Calculated properties

[PBE0] MoF5 in C2/m, No. 12 (remark: it relaxed far from the starting structure): spin moment of Mo = 0.48 μB
[r2SCAN+D3] GaMo4S8 in F-43m: spin moment of Mo = 0.18 μB
[MS2] MoBr3 in Pmmn: spin moment of Mo = 1.75 μB
[optB86b-vdW] monoclinic MoO2 in P21/c: spin moment of Mo = 0.00 μB
[DFT-r2SCAN] Mo5Ge3 in P63/mcm, No. 193: spin moment of Mo = 0.17 μB
[rev-vdW-DF2] delta-MoN in P63mc, No. 186: spin moment of Mo = 0.00 μB